With PBEsol, we obtain for MnAuSn (F-43m) a spin polarisation of the current towards the majority spin of 94 %.